ZnReS4 (P2/m), at 3 GPa by DFT (PBEsol) -> density of states within about 0.2 eV of the Fermi level 0.454 states/eV per atom
Ta3Zr3Sb2 (Pmm2) by DFT (PBE) -> density of states within about 0.2 eV of the Fermi level 1.178 states/eV per atom
HfTi3Si2Ge2 (Pm), under 6 GPa by DFT (r2SCAN) -> density of states within about 0.2 eV of the Fermi level 0.243 states/eV per atom
In2AlAsSb2 (F222), ε_biax = +3% in the (001) plane by DFT (LDA) -> density of states within about 0.2 eV of the Fermi level 0.416 states/eV per atom
YReRu2Si2 (Cmmm) by SCAN -> density of states within about 0.2 eV of the Fermi level 0.756 states/eV per atom
ZrTaCSi (R3m), using the TiTaCSi cell parameters by WC -> density of states within about 0.2 eV of the Fermi level 0.534 states/eV per atom, mean Fermi velocity 4.884 10⁵ m/s
PdAuSn8 (C222) by AM05 (remark: doubtful: the k-mesh, or the interpolation on it, may be too coarse) -> density of states within about 0.2 eV of the Fermi level 0.385 states/eV per atom
diamond cubic elemental tin, uniaxially strained by +3% along [111] by PBE+D3(BJ)+SOC -> density of states within about 0.2 eV of the Fermi level 0.080 states/eV per atom